DFT results

According to PBEsol, AlBNAs (Cm) (ε<sub>biaxial</sub> = -1.5%, strain plane (10-10) in the ordered-cell basis) has an a of 5.667 Å, a b lattice parameter of 3.200 Å and a lattice parameter c of 5.675 Å.
According to r2SCAN, Sn on the In site in CuPt-ordered InGaSb<sub>2</sub> (R3m) (1 in every 7 substituted) has a computed ε(lowest unoccupied) − ε(highest occupied) of 0.000 eV.
According to optB88-vdW, WSnTe<sub>4</sub> (Imma) has a V/N of 33.7 Å³/atom.
According to r2SCAN, Zr on the Sc site in ScHf<sub>5</sub> (P-62m) (1 in every 6 substituted) has a mean density of states in a window of roughly ±0.4 eV centred on E<sub>F</sub> of 0.716 states/eV per atom.
According to PBEsol, a neutral interstitial H atom in Ge<sub>13</sub>Si<sub>3</sub> (Cm) (32 atoms/cell) has a maximum displacement of a host atom from its unrelaxed position of 0.668 Å.
According to LDA, neutral antisite Ge on the Si sublattice in Ge<sub>3</sub>Si<sub>3</sub>N<sub>8</sub> (P-6) (28-atom cell, μ<sub>i</sub> = μ<sub>i</sub>(pure element)) (remark: doubtful: it includes the strain energy of another functional's geometry) has a formation energy of 2.61 eV.
According to PBE, P on the C site (next to 3 Nb and 1 Si) in NbSiC<sub>2</sub> (R3m) (1 in every 14 substituted) has a mean density of states in a window of roughly ±0.4 eV centred on E<sub>F</sub> of 0.414 states/eV per atom.
At the PBE level, Cl on the S site in SnS<sub>2</sub> (I4<sub>1</sub>/amd) (1 in every 16 substituted) shows a substitution energy E<sub>sub</sub> of -0.50 eV.
At the LDA level, Cu on the Pt site in Mg<sub>2</sub>PtSi (P6<sub>3</sub>/mmc) (1 in every 8 substituted) shows a substitution energy E<sub>sub</sub> of 2.58 eV.
According to r2SCAN, MgZnO2 (R-3m) has a V/N of 9.5 Å³/atom.
At the PBE level, N substituting for C in YTaC2 (R-3m) (1 in 14) shows a mean density of states in a window of roughly ±0.4 eV centred on E<sub>F</sub> of 0.171 states/eV per atom.
According to PBEsol, HfMnGe(10-10) surface (P-62m) (slab thickness = 17.0 Å) has a mean density of states in a window of roughly ±0.2 eV centred on E<sub>F</sub> of 0.889 states/eV per atom, a spin polarization near the Fermi level of -33.89 % and a largest local magnetic moment (spin contribution) of 2.753 μ_B.
According to r2SCAN, Cd<sub>2</sub>SSe (R-3m) has a V/N of 21.7 Å³/atom.
At the LDA level, a neutral missing S atom in O3-type NaCrS<sub>2</sub> (28 atoms/cell) shows a net magnetic moment of the simulation cell (spin only) of 21 μ_B and a largest local magnetic moment (spin contribution) of 2.911 μ_B.
At the PBE level, RhCo(11-20) surface (P-6m2) (slab thickness = 9.2 Å) shows a mean density of states in a window of roughly ±0.2 eV centred on E<sub>F</sub> of 1.265 states/eV per atom, a spin polarization near the Fermi level of -37.04 % and a largest local magnetic moment (spin contribution) of 2.090 μ_B.
According to PBEsol, MnP-type NiGe(010) surface (slab thickness = 8.6 Å) has a mean density of states in a window of roughly ±0.2 eV centred on E<sub>F</sub> of 0.505 states/eV per atom.